{"compound": "Y₄N₂S₃", "space_group": "C2/m", "method": "PBEsol-1/2", "offset of the smallest direct gap above the band gap calculated with PBEsol-1/2 [eV]": 0.05}